RPA@r²SCAN on r²SCAN+rVV10 geometries predicts that monoclinic P21/c HfO2 (in-plane cell vectors of the polar phase's (001) plane scaled by -3% biaxial strain, own orientation of lowest energy) (remark: not checked against measurements) has a relative energy (polar Pca2_1 film = 0) of -33.9 meV per formula unit. scalar-relativistic r²SCAN predicts that the Mg + La system (two neutral atoms in free space) (ΔE = E_pair − ΣE_atom, lowest electronic state identified) (remark: not checked against measurements; r2SCAN's free La atom has a configuration that isn't the lowest in CCSD(T)) has an interaction energy at a separation of 2.6 Å of 0.054 eV and an interaction energy at a separation of 2.8 Å of -0.344 eV. ωB97M-V/SMD//B3LYP-D4 predicts that the cleavage of the Si–N bond in the silicon nitride model cluster Si(NHSiH3)2(OH)-NHSiH3 by aqueous HF2⁻ in the presence of NH4⁺ (associative reaction path, 1 M etchant as a preformed complex, 3 added explicit waters) (remark: this method missed its lab check; ωB97M-V's Si-N barriers are far below those from measured etch rates) has a ΔG‡ at 25 °C (maximum rise in G from the reactants or any prior minimum) of 57.2 kJ/mol and a log10 k (Eyring, per bond, k in s⁻¹, 25 °C, 1 M preassociated etchant) of 2.8. r²SCAN on r²SCAN+rVV10 geometries gives the reaction Si-O + H2O → Si-OH + H-O of one molecule with one Si-O bond in amorphous SiO2 containing one OH for every six silicon atoms (simulated as Si36O75H6) (attack on Si bonded to 4 O, cleaving one typical 1.62 Å bond to O that bridges 2 Si at 142°) (remark: barely checked against measurements; the glass is a bond-switching model; probably about 0.2 eV too low, to judge by coupled cluster on molecules) a transition state energy ETS (referenced to the free gas and pristine glass) of 1.34 eV and an activation energy relative to the molecule's lowest-energy state next to the bond of 1.90 eV. transition-state theory on ωB97M-V//r²SCAN+rVV10 gives the reaction [C4H10N]H* + HfCp(NMe2)3 → [C4H10N]Hf(C5H5)(NMe2)2* + HNMe2 (HfCp(NMe2)3 = (cyclopentadienyl)tris(dimethylamido)hafnium) at a full inhibitor layer of butylamine (bound by BuNH2 → C4H11N*; 1.7 per nm²) on a-Si3N4 surface bearing 4.3 NH2 groups and 4.3 NH groups per nm² (supercell area 1.16 nm², p_gas = 10 Pa) (remark: not checked against measurements; a product has no bond to the surface, and might desorb; an unconfirmed saddle; its edge-sharing tetrahedra may be unusually reactive; one patch of a glass that a learned potential made; other bonds change too; the slab has a lower form; with estimated vibrations) a log10 of the net rate per site in s⁻¹ at 150 °C, for this reaction in the absence of competing ones of -1.7, a log10 of the net rate per site in s⁻¹ at 250 °C, for this reaction in the absence of competing ones of -2.0 and a log10 of the net rate per site in s⁻¹ at 350 °C, for this reaction in the absence of competing ones of -2.2. CCSD(T)//PBE0-D3(BJ) predicts that the gas-phase reaction MoO2(Me-amd)2 + NH3 → MoO2(NH2)(Me-amd) + HMe-amd (Me-amd: N,N'-dimethylacetamidinato) (remark: not checked against measurements; the saddle lies below the separated products; the barrier from the reactants' complex may be much higher) has an enthalpy of activation at 298 K (one step, relative to separated reactants) of 20.9 kJ/mol. r²SCAN+rVV10 gives SiH2Cl2 on hydroxylated β-Ga2O3(010) (5.8 terminal and 5.8 bridging OH per nm²) (undissociated, 0.73 molecules/nm²) (remark: at best metastable, as a reacted form is lower in r2SCAN+rVV10; a bond of the surface opens) a net Bader charge of the adsorbate of 0.21 e and a shift in the local vacuum level above the surface upon adsorption of 0.42 eV. ωB97M-V//ωB97X-D3(BJ) gives the gas-phase dissociation GaH2(NEt2)⁺ → GaH2 + NEt2⁺ (rearranged) (remark: not checked against measurements) a dissociation energy at 0 K of 0.75 eV. HSE06 (relaxed in HSE06) gives N on O's site in amorphous In-Ga-Zn oxide (In:Ga:Zn = 1:1:2) (at an O site originally bonded to Zn at 1.92 Å, Zn at 1.95 Å, In at 2.11 Å, Fermi level at the conduction band minimum, against ½N2 and ½O2) (remark: a learned potential made the glass; not checked against measurements, and a related check on crystals missed; one site in one model; includes a lasting rearrangement of the glass) a ΔEf (charge +1) of 4.87 eV. optB88-vdW//rev-vdW-DF2 gives CH3C(O)NCH adsorbed on Ir(111) (remark: the same calculation in rev-vdW-DF2 missed its lab check) a ΔE_form (ref. CH4(g), NH3(g), H2O(g), H2(g)) of 3.09 eV. RPBE//rev-vdW-DF2 gives COH on the Si/Ti-terminated (0001) surface of Ti5Si3 (remark: the same calculation in rev-vdW-DF2 missed its lab check; the program warned about an electronic state) an energy of formation from CH4(g), H2O(g) and H2(g) of 1.66 eV. r²SCAN+rVV10 gives ClF3 on an initially clean, non-crystalline InGaZnO4 surface (coverage 0.86 per nm², reacted: split into F2Cl (on In and O) and F (on Zn), 1 Cl-F bond opened) (remark: not checked against measurements; one small patch, and a learned potential made the glass; other products may be lower) a ΔE_ads, reactive, from the gas phase (exothermic < 0) of -2.86 eV. LAK on r²SCAN geometries predicts that an In atom (bonded to 5 O; 2.68 Å from the defect) at an O vacancy holding two H (charge +2; as one H on metal and a hydroxyl; the missing O was bonded to 4 In; nearest metals In at 2.1 Å, In at 2.2 Å, In at 2.7 Å, In at 3.1 Å and In at 3.5 Å) in amorphous In-Zn-O with In:Zn = 2:1 (remark: such values missed their lab check, which had only other elements; a learned potential made the glass) has a C_Q (e²qQ/h) of ¹¹⁵In of 248 MHz. r2SCAN gives Al self-diffusion along the coincidence interface of Al(111) with Al2-terminated α-Al2O3(0001) (3:1 surface unit cells, twist angle 30°, in-plane strain in Al2O3 of 2.8% and 2.8%) (remark: this method missed its lab check; an idealized interface; the interface's composition is only metastable; a lower structure of the clean boundary exists) a v_Al migration energy, [-101] direction of 0.55 eV, a v_Al migration energy, [1-21] direction of 0.55 eV, a migration energy of the Al self-interstitial atom (SIA) in the [-101] direction of 0.31 eV and a migration energy of the Al self-interstitial atom (SIA) in the [1-21] direction of 0.31 eV. r²SCAN ΔSCF on r²SCAN+rVV10 geometries predicts that an N atom (in C6H18HfN3; bonded to 2 C and Hf; one of 3 alike) of the adsorbed product of the step Si-H* + Hf(NMe2)4 → Si-Hf(NMe2)3* + HNMe2 on 4H-SiC(0001), with one H on each top Si atom (coverage 1.02 per nm²) (remark: not checked against measurements; the product may have lower forms) has a N 1s XPS chemical shift vs. N bonded to 2 C and one Hf in gaseous tetrakis(dimethylamido)hafnium of 0.29 eV, an initial-state component of the N 1s XPS chemical shift with respect to N bonded to 2 C and Hf in gaseous tetrakis(dimethylamido)hafnium of 1.46 eV and a N 1s BE shift, final-state part (ref. N bonded to 2 C and Hf in TDMAH gas) of -1.17 eV. detailed balance with unit sticking on RPBE//rev-vdW-DF2 predicts that AlCl3 on the Al/Ni-terminated (110) surface of NiAl (remark: the same calculation in rev-vdW-DF2 missed its lab check on binding energies) has a log10 of the rate constant for desorption in s⁻¹ at 200 °C of 8.7, a log10 of the rate constant for desorption in s⁻¹ at 300 °C of 10.0 and a log10 of the rate constant for desorption in s⁻¹ at 400 °C of 10.9. RPBE gives Ti segregated at the Σ7 (21-30)[0001] symmetric tilt grain boundary in hcp Ru (area per solute atom of 0.61 nm²) (remark: the same calculation in r2SCAN missed its lab check) a min E_seg vs. substitutional solute in bulk Ru (E_seg < 0: segregation favored) of -0.94 eV. LAK + Boltzmann transport with a constant mean free path gives HfNiAl in P-62m (cell and coordinates from the r²SCAN meta-GGA) (remark: the same calculation in r2SCAN missed its lab check; so anisotropic that a polycrystal's value can lie far from the mean) an effective carrier density derived from the magnitude of the averaged Hall coefficient at 295 K of 0.167 ×10²² cm⁻³. PBEsol predicts that site-exchange disorder in NiSi in Pnma (long-range order parameter S = 0.75, with 1 fully ordered and 0 fully disordered) (remark: the lattice partly rebuilt itself on relaxing; a cell changed shape, which a film might not allow; not fully relaxed) has a smallest nearest-neighbour separation between nickel atoms of 2.33 Å, a shortest Ni–Si distance of 2.14 Å and a smallest nearest-neighbour separation between silicon atoms of 2.32 Å. B2GP-PLYP-D3(BJ)//ωB97X-D3(BJ) gives the gas-phase ion-pair formation e⁻ + GaH(OH)2 → Ga(OH)2⁺ + H⁻ + e⁻ (remark: not checked against measurements) a thermochemical reaction threshold ΔE(0 K) of 10.55 eV. CCSD(T)//ωB97X-D3(BJ) predicts that the gas-phase bond fission of SbO2 yielding SbO + O (remark: not checked against measurements) has a D_0 of 2.98 eV. PBEsol on HSE06 geometries gives iridium at an interstitial site (Ir_i) in diamond cubic Si (charge 0, spin 1/2, about Cs symmetry, nucleus: Si with 4 Si at 2.35 to 2.37 Å, 3.8 Å from the atom with the most spin, mean of 2 alike) (remark: the isotropic part lacks core polarization) a ²⁹Si isotropic hyperfine coupling constant of -14.6 MHz and an axial component b of the ²⁹Si hyperfine tensor (A∥ = a + 2b) of -1.81 MHz. ωB97M-V/C-PCM//B3LYP-D4 predicts that Ga–As bond cleavage in Ga(OH)2(H2O)-AsH2 (a cluster model of GaAs) by H2SO4 in aqueous solution (route starting with metal binding of the new group, in 1 M pre-associated etchant with 3 extra explicit solvent waters) (remark: this method missed its lab check; includes the metal's uptake of water; the metal may hold too few waters) has a ΔG(separated reactants → reactant complex) at 25 °C of -33.4 kJ/mol, a Gibbs free energy of the first transition state (H transfer) relative to the separated reactants at 25 °C of 28.3 kJ/mol, a Gibbs energy of the first intermediate relative to the separated reactants (with the bond whole and no new group other than water on the metal, 25 °C) of 11.0 kJ/mol, a Gibbs free energy change ΔG on going from the separated reactants to the second TS (Ga–O bond formation) at 25 °C of 5.6 kJ/mol, a relative Gibbs energy ΔG of INT2 (bond uncleaved, incoming non-water group bound to the metal, 25 °C, separated reactants as zero) of -40.0 kJ/mol and a G(TS3, Ga-As breaking) − ΣG(isolated reactants) at 25 °C of -36.4 kJ/mol. LAK on r²SCAN geometries gives Se-substituted InP (F-43m, 1.56% Se occupancy on the P site, 3.1×10²⁰ cm⁻³) (neutral dopants in a periodic supercell, lattice constants fixed at the undoped r2SCAN+rVV10 values, without SOC) (remark: the same calculation in HSE06 missed its lab check) a calculated band gap change of the undoped host at the same electron concentration in a jellium background of -0.003 eV.